DFT results

Compound & Case & Functional & Force pulling the Br back (at 17.5 fs) [eV/Å] & Force pulling the Br back (at 39.27 fs) [eV/Å] & Force pulling the Br back (at 66.81 fs) [eV/Å] & Force pulling the Br back (at 101.7 fs) [eV/Å] & Force pulling the Br back (at 137.7 fs) [eV/Å] \\
\hline
p(2×2)-reconstructed Ge(100) slab (initially adsorbate-free, tilted dimers) with Br added at a surface density of 4.7 nm⁻² & recoil ejection of Br from the surface, kick along the outward normal to the Br atom, which has 1 Br-Ge bond to the surface and is outermost, 1.28 nm² cell at 0 K, one trajectory after a recoil of 3.774 eV & r2SCAN molecular dynamics & 2.08 & 1.78 & 1.30 & 0.55 & 0.27 \\